Computed values

1. a-Al2O3 on (-201)-oriented β-Ga2O3, O atom (bonded to 1 H at 0.97 Å and 3 Ga at 1.92 to 2.21 Å; bonded to the added H; 5.8 Å into the β-Ga2O3 from the interface) at an O vacancy with added 2 H (charge +2; 2.4 Å into the β-Ga2O3 from the interface) in a stack: HSE06 (remark: one small model of the interface; the glass has partly ordered) ground-state intrinsic atomic orbital (IAO) charge on the oxygen atom -0.66 e
2. HfO2 on SiO2/Si(001), O atom (bonded to 3 Hf at 2.02 to 2.35 Å; 1.8 Å from the defect's centre; 4.9 Å into the amorphous HfO2 from the SiO2/HfO2 interface nearest the channel's lower face) at an O vacancy (charge +2; 4.5 Å into the amorphous HfO2 from the SiO2/HfO2 interface nearest the channel's upper face) in a stack: HSE06 (remark: one small model of the interface; includes a wider rearrangement of the stack) ground-state intrinsic atomic orbital (IAO) charge on the oxygen atom -0.78 e
3. SiO2/Si(001) stack, O atom (bonded to 2 Si at 1.61 to 1.63 Å with an angle of 147°; 3.1 Å from the defect's centre; 1.0 Å into the Si from the interface) at a Si dangling bond (backed by three Si, a model of the Pb1 centre) with B in place of the Si (charge 0; 1.1 Å into the Si from the interface) in a stack: HSE06 (remark: one small model of the interface) ground-state intrinsic atomic orbital (IAO) charge on the oxygen atom -0.90 e